Simulation summary

## splitting of the adsorbed acetylacetonate complex RhO(acac) into surface-bound Rh(acac) and O species on Rh(111), acac: acetylacetonate
rev-vdW-DF2 results
remark: this method missed its lab check
activation energy (E_a) relative to the adsorbed reactant state: 0.53 eV

## H-transfer step from adsorbed CH2CHC(O)CHCHCCH to the Mo(110) surface, CH2CHC(O)CHCHCCH* → CHCHC(O)CHCHCCH* + H*
optB88-vdW//rev-vdW-DF2 results
remark: the same calculation in rev-vdW-DF2 missed its lab check
activation energy (E_a) relative to the adsorbed reactant state: 0.62 eV
E_TS − E(gas-phase reactant): -6.32 eV